First-principles data

Q: What does DFT (r2SCAN) give for the (10-1) surface of Sc2HfP3 [C2/m] (ending in Sc2HfP3 over Sc2HfP3)?
A: The outward shift δz of outer P atoms with respect to mid-slab is 0.10 Å, the outward shift δz of outer Hf atoms with respect to mid-slab is -0.20 Å and the outward shift δz of outer Sc atoms with respect to mid-slab is -0.11 Å.

Task: estimate the r²SCAN+rVV10 result for the (001) surface of orthorhombic CsPbBr3 [Pnma] (ending in Br over Cs).
Answer: outward shift δz of outer Br atoms with respect to mid-slab -0.02 Å

Task: estimate the r²SCAN+U result for a (001) slab of MnHP2O7 [P21/c, No. 14] (outermost layer Mn, subsurface HO4).
Answer: outward shift δz of outer Mn atoms with respect to mid-slab -0.82 Å

Q: What does r²SCAN+rVV10 give for the (11-20) surface of CdGa4Sb4Se [R3m] (ending in CdGa4Sb4Se over CdGa4Sb4Se)?
A: The outward shift δz of outer Cd atoms with respect to mid-slab is -0.52 Å, the outward shift δz of outer Sb atoms with respect to mid-slab is 0.29 Å, the outward shift δz of outer Ga atoms with respect to mid-slab is -0.50 Å and the outward shift δz of outer Se atoms with respect to mid-slab is 0.12 Å.

Q: What does DFT (r2SCAN) give for the (110) surface of KNa2CuO2 [I4mm] (ending in half a plane of Na over KCuO2)?
A: The outward shift δz of outer Na atoms with respect to mid-slab is -0.44 Å.

Task: estimate the DFT (r2SCAN) result for a (221) slab of IrCr2B2 [Pnnm, No. 58] (outermost layer Cr2B2, subsurface Ir).
Answer: outward shift δz of outer B atoms with respect to mid-slab -0.11 Å

Task: estimate the r²SCAN+rVV10 result for a (1110) slab of Zn2CdMg2Te5 [I-4m2, No. 119] (outermost layer Zn2CdMg2Te5, subsurface Zn2CdMg2Te5).
Answer: outward shift δz of outer Te atoms with respect to mid-slab 0.19 Å, outward shift δz of outer Mg atoms with respect to mid-slab -0.48 Å, outward shift δz of outer Zn atoms with respect to mid-slab -0.60 Å and outward shift δz of outer Cd atoms with respect to mid-slab -0.54 Å

Q: What does DFT (r2SCAN) give for a (101) slab of BeGeAs2 [I-42d, No. 122] (outermost layer a half layer of As, subsurface Be)?
A: The outward shift δz of outer As atoms with respect to mid-slab is -0.13 Å.

Task: estimate the DFT (r2SCAN) result for a (0001) slab of Ti2N2S [P63/mmc, No. 194] (outermost layer a half layer of S, subsurface Ti).
Answer: outward shift δz of outer S atoms with respect to mid-slab -0.16 Å

Task: estimate the DFT (r2SCAN) result for the (0001) surface of GdH3 [P63/mmc] (ending in H over GdH).
Answer: outward shift δz of outer H atoms with respect to mid-slab 0.02 Å

Task: estimate the DFT (r2SCAN) result for a (100) slab of Co2FeGe2 [Pmma, No. 51] (outermost layer a half layer of CoGe2, subsurface FeCo).
Answer: outward shift δz of outer Co atoms with respect to mid-slab -0.26 Å

Q: What does DFT (r2SCAN) give for a (001) slab of Al2BaSi2 [I4/mmm, No. 139] (outermost layer a half layer of Ba, subsurface Si)?
A: The outward shift δz of outer Ba atoms with respect to mid-slab is -0.47 Å.